1. RaPdSi (P2₁3), (111) slab: DFT-PBEsol surface energy 0.98 J/m²
2. CoNi₂Si₃ (Cmmm), (201) slab: DFT-r2SCAN surface energy 1.81 J/m²
3. Cu₄CdZnGe₂O₈ (P1), (110) slab: DFT-r2SCAN (remark: may be polar) surface energy 0.67 J/m²
4. La₂Pd₃Ga₂ (Cmcm), (111) slab: DFT-r2SCAN surface energy 1.14 J/m²
5. ScAg3Hg2 (C2/m), (100) surface: DFT-r2SCAN surface energy 0.86 J/m²
6. GaCrO3 (C2/m), (20-1) surface: DFT-r2SCAN surface energy 1.06 J/m²
7. Ti2VW (Fm-3m), (111) surface: r2SCAN+rVV10 surface energy 2.67 J/m²
8. MgGa2GeN4 (Pmn21), (100) surface: DFT-r2SCAN surface energy 1.94 J/m²
9. Cu15Mg8GaSi8Se24S8 (P1), (101) surface: DFT-r2SCAN surface energy 0.46 J/m²
10. Zr3Re2OsSi2B (Amm2), (120) surface: DFT-r2SCAN surface energy 2.73 J/m²
11. CdZnSiO₄ (Pnma), (120) slab: DFT-r2SCAN surface energy 0.87 J/m²
12. YZrWOs₃ (P6₃mc), (0001) slab: DFT-r2SCAN surface energy 2.66 J/m²
13. Y₂MgPdO₆ (P2₁/c), (100) slab: DFT-r2SCAN surface energy 1.75 J/m²
14. Li₇Zn₄GaN₆ (C222), (001) slab: DFT-r2SCAN surface energy 1.28 J/m²
15. LaAuO (P4/nmm), (101) slab: DFT-r2SCAN surface energy 0.71 J/m²
16. AgAuSe (C2/m), (001) slab: DFT-r2SCAN surface energy 0.40 J/m²
17. Ti₃Hg₂C₂ (R3̄m), (0001) slab: DFT-r2SCAN surface energy 0.91 J/m²
18. Mn₂C (Pbcn), (110) slab: DFT-r2SCAN surface energy 1.97 J/m²
19. Co4GeB (Pnma), (001) surface: DFT-r2SCAN surface energy 1.50 J/m²
20. Ca₉Sc₂O₁₂ (C2/m), (111) slab: DFT-r2SCAN (remark: may be polar) surface energy 1.21 J/m²
21. PtCuBe₄ (F4̄3m), (311) slab: DFT-r2SCAN surface energy 2.29 J/m²
22. Li₃Ta₈Os₃Ir₅Sn₅Ge₃ (Pmm2), (011) slab: DFT-r2SCAN (remark: may be polar) surface energy 2.28 J/m²
23. BaIrAs₂ (C2/m), (111̄) slab: DFT-r2SCAN surface energy 0.68 J/m²
24. NbRh (P4/mmm), (110) slab: DFT-r2SCAN surface energy 2.62 J/m²